MnGe3I8 [R-3m]; r²SCAN+U+rVV10; electric field gradient Vzz at Mn: -0.027 ×10²¹ V/m²; EFG asymmetry parameter η at the Mn site: 0.35; magnitude of e²qQ/h at the Mn site: 0.218 MHz; highest ν_NQR(Mn): 0.064 MHz; electric field gradient Vzz at Ge: 0.32 ×10²¹ V/m²; EFG asymmetry parameter η at the Ge site: 0.34
YAu₄In [No. 65]; r2SCAN; elastic stiffness C44: 25.2 GPa; elastic stiffness C55: 12.0 GPa; elastic stiffness C66: 29.5 GPa
Na₃Ca₂SbO₆ [No. 70], recoil-free γ-ray resonance absorption by antimony-121; r2SCAN; Sb Mössbauer isomer shift with respect to InSb: 7.58 mm/s; quadrupole coupling eQV_zz at the Sb site: 0.83 mm/s; electric field gradient Vzz at Sb: -1.89 ×10²¹ V/m²; EFG asymmetry parameter η at the Sb site: 0.29
Ca₂NiZn₄Ga₃ [No. 115]; r2SCAN; absorption cross section per unit volume of a small sphere in water from 400 to 700 nm: 20 μm²/μm³; absorption cross section per unit volume of a small sphere in water from 700 to 1350 nm: 4.9 μm²/μm³